DFT results

Task: estimate the ωB97M-V/SMD//B3LYP-D4 with no outer waters and a literature proton hydration energy result for the solution-phase equilibrium [Cd(OH)3(H2O)]⁻ ⇄ [Cd(OH)4]²⁻ + H⁺ (solvent: water) (remark: this method missed its lab check; the method's mean absolute error on like measurements is 4.1 log units; a structure keeps a stray imaginary mode).
Answer: pK_a at 25 °C 16.3 and standard Gibbs free energy of reaction at 25 °C 93.1 kJ/mol

Task: estimate the ωB97M-V/SMD//B3LYP-D4 with no outer waters and a literature proton hydration energy result for the aqueous equilibrium HNO3 ⇌ NO3⁻ + H⁺ (ligand, in any protonation state: nitrate) (remark: this method missed its lab check; the method's mean absolute error on like measurements is 3.0 log units).
Answer: pK_a at 25 °C -5.8 and standard Gibbs free energy of reaction at 25 °C -33.0 kJ/mol

Q: What does PBE0-D3(BJ)/SMD//B3LYP-D4 with 12 explicit outer waters give for [Ga(C6H5O2)(H2O)4]²⁺(aq) ⇌ [Ga(C6H4O2)(H2O)4]⁺(aq) + H⁺(aq) (ligand, in any protonation state: catecholate) (remark: the same calculation in ωB97M-V/SMD missed its lab check; the method's mean absolute error on like measurements is 2.2 log units)?
A: The pK_a at 25 °C is -2.3.

Task: estimate the PBE0-D3(BJ)/SMD//B3LYP-D4 with no outer waters and a literature proton hydration energy result for the dissociation equilibrium [Sr(H2O)9]²⁺ ⇄ H⁺ + [Sr(OH)(H2O)7]⁺ + H2O in aqueous medium (remark: the same calculation in ωB97M-V/SMD missed its lab check; the method's mean absolute error on like measurements is 4.1 log units).
Answer: pK_a at 25 °C 15.5

Task: estimate the DLPNO-CCSD(T)/CBS//B3LYP-D4 plus ωB97M-V/SMD solvation with no outer waters and a literature proton hydration energy result for the ionization equilibrium [Au(OH)2(H2O)2]⁺ ⇌ H⁺ + [Au(OH)3(H2O)] in aqueous media (remark: the same calculation in ωB97M-V/SMD missed its lab check; the method's mean absolute error on like measurements is 4.4 log units).
Answer: pK_a at 25 °C -1.6

Task: estimate the r2SCAN-D4/SMD//B3LYP-D4 with no outer waters and a literature proton hydration energy result for the aqueous deprotonation with ligand loss [Zn(C2H3O2)(H2O)5]⁺ → [Zn(C2H3O2)(OH)(H2O)3] + H2O + H⁺ (ligand, in any protonation state: acetate) (remark: the same calculation in ωB97M-V/SMD missed its lab check; the method's mean absolute error on like measurements is 4.0 log units).
Answer: pK_a at 25 °C 9.9

Task: estimate the ωB97M-V/C-PCM//B3LYP-D4 with no outer waters and a literature proton hydration energy result for the ionization equilibrium [NiF(H2O)5]⁺ ⇌ H⁺ + [NiF(OH)(H2O)4] in aqueous media (remark: the same calculation in ωB97M-V/SMD missed its lab check).
Answer: pK_a at 25 °C 11.4

Task: estimate the ωB97M-V/C-PCM//B3LYP-D4 with no outer waters and a literature proton hydration energy result for [Fe(C2H3N3)(H2O)5]²⁺(aq) ⇌ [Fe(C2H2N3)(H2O)5]⁺(aq) + H⁺(aq) (ligand, in any protonation state: 1,2,4-triazole) (remark: the same calculation in ωB97M-V/SMD missed its lab check).
Answer: pK_a at 25 °C 5.2

Q: What does LC-ωPBE-D3(BJ)/SMD//B3LYP-D4 with no outer waters and a literature proton hydration energy give for the aqueous equilibrium C3H4O4 ⇌ C3H3O4⁻ + H⁺ (ligand, in any protonation state: malonate) (remark: the same calculation in ωB97M-V/SMD missed its lab check; the method's mean absolute error on like measurements is 3.8 log units)?
A: The pK_a at 25 °C is 1.5.

Q: What does ωB97M-V/SMD//B3LYP-D4 with no outer waters and a literature proton hydration energy give for the aqueous deprotonation with ligand loss [Cd(HO2)(H2O)5]⁺ → [Cd(H2O2)(OH)2(H2O)2] + H2O + H⁺ (ligand, in any protonation state: peroxide) (remark: this method missed its lab check; the method's mean absolute error on like measurements is 4.1 log units; a structure keeps a stray imaginary mode)?
A: The pK_a at 25 °C is 9.8 and the standard Gibbs free energy of reaction at 25 °C is 56.0 kJ/mol.

Q: What does PBE0-D3(BJ)/SMD//B3LYP-D4 with no outer waters and a literature proton hydration energy give for the aqueous equilibrium [Mo(OH)(H2O)5]²⁺ ⇌ [Mo(OH)2(H2O)4]⁺ + H⁺ (remark: the same calculation in ωB97M-V/SMD missed its lab check; the method's mean absolute error on like measurements is 4.1 log units)?
A: The pK_a at 25 °C is 3.8.

Task: estimate the ωB97M-V/SMD//B3LYP-D4 with 12 explicit outer waters result for the solution-phase equilibrium [RuO3(OH)(H2O)]⁻ ⇄ [RuO3(OH)2]²⁻ + H⁺ (solvent: water) (remark: this method missed its lab check; the method's mean absolute error on like measurements is 1.6 log units).
Answer: pK_a at 25 °C 8.0 and standard Gibbs free energy of reaction at 25 °C 45.7 kJ/mol

Q: What does ωB97M-V/C-PCM//B3LYP-D4 with no outer waters and a literature proton hydration energy give for the aqueous equilibrium [PO2(OH)2]⁻ ⇌ [PO3(OH)]²⁻ + H⁺ (remark: the same calculation in ωB97M-V/SMD missed its lab check)?
A: The pK_a at 25 °C is 16.7.

Task: estimate the DLPNO-CCSD(T)/CBS//B3LYP-D4 plus ωB97M-V/SMD solvation with no outer waters and a literature proton hydration energy result for [Ga(H3SiO4)(H2O)5]²⁺(aq) ⇌ [Ga(H3SiO4)(OH)(H2O)4]⁺(aq) + H⁺(aq) (ligand, in any protonation state: silicate) (remark: the same calculation in ωB97M-V/SMD missed its lab check; the method's mean absolute error on like measurements is 4.4 log units).
Answer: pK_a at 25 °C -1.3

Q: What does ωB97M-V/SMD//B3LYP-D4 with 12 explicit outer waters give for the aqueous equilibrium [Co(C6H5O7)(H2O)3]⁻ ⇌ [Co(C6H5O7)(OH)(H2O)2]²⁻ + H⁺ (ligand, in any protonation state: citrate) (remark: this method missed its lab check; the method's mean absolute error on like measurements is 1.6 log units)?
A: The pK_a at 25 °C is 12.6 and the standard Gibbs free energy of reaction at 25 °C is 71.7 kJ/mol.

Q: What does r2SCAN-D4/SMD//B3LYP-D4 with no outer waters and a literature proton hydration energy give for the aqueous equilibrium [WO(O2)2(H2O)2] ⇌ [WO(O2)2(OH)(H2O)]⁻ + H⁺ (ligand, in any protonation state: peroxide) (remark: the same calculation in ωB97M-V/SMD missed its lab check; the method's mean absolute error on like measurements is 4.0 log units)?
A: The pK_a at 25 °C is -3.6.

Task: estimate the PBE0-D3(BJ)/SMD//B3LYP-D4 with no outer waters and a literature proton hydration energy result for the aqueous equilibrium [Sc(HO2)(H2O)5]²⁺ ⇌ [Sc(HO2)(OH)(H2O)4]⁺ + H⁺ (ligand, in any protonation state: peroxide) (remark: the same calculation in ωB97M-V/SMD missed its lab check; the method's mean absolute error on like measurements is 4.1 log units).
Answer: pK_a at 25 °C 5.4

Task: estimate the LC-ωPBE-D3(BJ)/SMD//B3LYP-D4 with no outer waters and a literature proton hydration energy result for the aqueous equilibrium [MoO2(C2O4)(H2O)2] ⇌ [MoO2(C2O4)(OH)(H2O)]⁻ + H⁺ (ligand, in any protonation state: oxalate) (remark: the same calculation in ωB97M-V/SMD missed its lab check; the method's mean absolute error on like measurements is 4.1 log units).
Answer: pK_a at 25 °C -5.9

Q: What does LC-ωPBE-D3(BJ)/SMD//B3LYP-D4 with no outer waters and a literature proton hydration energy give for the aqueous equilibrium [Zn(C2H5O7P2)(H2O)4]⁻ ⇌ [Zn(C2H4O7P2)(H2O)3]²⁻ + H2O + H⁺ (ligand, in any protonation state: 1-hydroxyethane-1,1-diphosphonate) (remark: the same calculation in ωB97M-V/SMD missed its lab check; the method's mean absolute error on like measurements is 4.1 log units)?
A: The pK_a at 25 °C is 10.6.

Task: estimate the PBE0-D3(BJ)/SMD//B3LYP-D4 with 12 explicit outer waters result for the acid dissociation [WOF4(H2O)] ⇌ [WOF4(OH)]⁻ + H⁺ in water (remark: the same calculation in ωB97M-V/SMD missed its lab check; the method's mean absolute error on like measurements is 2.2 log units).
Answer: pK_a at 25 °C -4.4

Q: What does PBE0-D3(BJ)/SMD//B3LYP-D4 with 12 explicit outer waters give for the aqueous deprotonation with ligand loss [Cu(H3SiO4)(H2O)5]⁺ → [Cu(H3SiO4)(OH)(H2O)3] + H2O + H⁺ (ligand, in any protonation state: silicate) (remark: the same calculation in ωB97M-V/SMD missed its lab check; the method's mean absolute error on like measurements is 2.2 log units)?
A: The pK_a at 25 °C is 4.8.

Q: What does ωB97M-V/C-PCM//B3LYP-D4 with no outer waters and a literature proton hydration energy give for the dissociation equilibrium [Mn(NH3)3(H2O)3]²⁺ ⇄ H⁺ + [Mn(NH3)3(OH)(H2O)]⁺ + H2O in aqueous medium (remark: the same calculation in ωB97M-V/SMD missed its lab check)?
A: The pK_a at 25 °C is 10.7.

Q: What does ωB97M-V/C-PCM//B3LYP-D4 with no outer waters and a literature proton hydration energy give for the aqueous equilibrium [Co(C2H3N3)(H2O)5]²⁺ ⇌ [Co(C2H2N3)(H2O)5]⁺ + H⁺ (ligand, in any protonation state: 1,2,4-triazole) (remark: the same calculation in ωB97M-V/SMD missed its lab check)?
A: The pK_a at 25 °C is 3.7.

Q: What does ωB97M-V/C-PCM//B3LYP-D4 with no outer waters and a literature proton hydration energy give for the acid dissociation [WO2(C2H4O2)(OH)2(H2O)] ⇌ [WO2(C2H3O2)(OH)2(H2O)]⁻ + H⁺ in water (ligand, in any protonation state: acetate) (remark: the same calculation in ωB97M-V/SMD missed its lab check)?
A: The pK_a at 25 °C is 0.0.

Task: estimate the ωB97M-V/SMD//B3LYP-D4 with no outer waters and a literature proton hydration energy result for the loss of H⁺ and 2 H2O from [Ag(C3H4N2)(H2O)3]⁺ in water to give [Ag(C3H4N2)(OH)] (ligand, in any protonation state: pyrazole) (remark: this method missed its lab check; the method's mean absolute error on like measurements is 4.1 log units).
Answer: pK_a at 25 °C 7.4 and standard Gibbs free energy of reaction at 25 °C 42.3 kJ/mol

Task: estimate the ωB97M-V/SMD//B3LYP-D4 with 12 explicit outer waters result for the aqueous equilibrium [Mn(OH)3(H2O)3] ⇌ [Mn(OH)4(H2O)2]⁻ + H⁺ (remark: this method missed its lab check; the method's mean absolute error on like measurements is 1.6 log units).
Answer: pK_a at 25 °C 6.8 and standard Gibbs free energy of reaction at 25 °C 38.7 kJ/mol

Q: What does ωB97M-V/SMD//B3LYP-D4 with 12 explicit outer waters plus a DLPNO-CCSD(T) correction found without them give for the dissociation of CH3N5 into H⁺ and CH2N5⁻ in aqueous solution (ligand, in any protonation state: 5-aminotetrazolate) (remark: the method's mean absolute error on like measurements is 1.0 log units)?
A: The pK_a at 25 °C is 5.8.

Task: estimate the r2SCAN-D4/SMD//B3LYP-D4 with no outer waters and a literature proton hydration energy result for the aqueous equilibrium [Ni(OH)3(H2O)3]⁻ ⇌ [Ni(OH)4]²⁻ + 2 H2O + H⁺ (remark: the same calculation in ωB97M-V/SMD missed its lab check; the method's mean absolute error on like measurements is 4.0 log units).
Answer: pK_a at 25 °C 16.9

Task: estimate the r2SCAN-D4/SMD//B3LYP-D4 with 12 explicit outer waters result for [TiO(H3PO4)(H2O)4]²⁺(aq) ⇌ [TiO(H2PO4)(H2O)4]⁺(aq) + H⁺(aq) (ligand, in any protonation state: phosphate) (remark: the same calculation in ωB97M-V/SMD missed its lab check; the method's mean absolute error on like measurements is 2.6 log units).
Answer: pK_a at 25 °C -2.2

Q: What does ωB97M-V/SMD//B3LYP-D4 with 12 explicit outer waters give for the solution-phase equilibrium [NbOCl2(OH)2(H2O)]⁻ ⇄ [NbOCl2(OH)3]²⁻ + H⁺ (solvent: water) (remark: this method missed its lab check; the method's mean absolute error on like measurements is 1.6 log units)?
A: The pK_a at 25 °C is 3.1 and the standard Gibbs free energy of reaction at 25 °C is 17.8 kJ/mol.

Q: What does PBE0-D3(BJ)/SMD//B3LYP-D4 with 12 explicit outer waters give for the ionization equilibrium [Cd(H2PO4)(H2O)5]⁺ ⇌ H⁺ + [Cd(HPO4)(H2O)5] in aqueous media (ligand, in any protonation state: phosphate) (remark: the same calculation in ωB97M-V/SMD missed its lab check; the method's mean absolute error on like measurements is 2.2 log units)?
A: The pK_a at 25 °C is 4.1.

Task: estimate the LC-ωPBE-D3(BJ)/SMD//B3LYP-D4 with no outer waters and a literature proton hydration energy result for the aqueous deprotonation with ligand loss [Mn(OH)(H2O)5]⁺ → [Mn(OH)2(H2O)3] + H2O + H⁺ (remark: the same calculation in ωB97M-V/SMD missed its lab check; the method's mean absolute error on like measurements is 4.1 log units).
Answer: pK_a at 25 °C 12.3